According to hybrid DFT (HSE06), neutral Mn_Ag in AgBr3Mn (C2/m, no. 12) (30 atoms/cell) has a calculated largest spacing between adjacent energy levels near the Fermi level of 2.853 eV, a calculated HOMO-LUMO energy gap ΔE<sub>HL</sub> of 0.363 eV, a net spin magnetisation per cell of 34 μ_B and a maximum spin magnetic moment on a single atom of 4.556 μ_B.

According to TASK, Sr substituting for Ba in Ba2Sc2O5 (Pbam) (1 in 8) has a calculated largest spacing between adjacent energy levels near the Fermi level of 4.293 eV and a calculated HOMO-LUMO energy gap ΔE<sub>HL</sub> of 4.293 eV.